* amorphous InGaZnO4 (cooled at 3 K/ps), O atom (bonded to 2 In, 1 Ga and 1 Zn; 2.43 Å from the defect) at interstitial H (charge +1; as a hydroxyl; nearest metals Zn at 2.4 Å, Zn at 2.4 Å, In at 2.5 Å, Ga at 2.6 Å and Ga at 2.9 Å): r²SCAN (remark: such values missed their lab check; a learned potential made the glass; includes a lasting rearrangement of the glass) NQCC C_Q for ¹⁷O -1.86 MHz, electric field gradient asymmetry parameter 0.61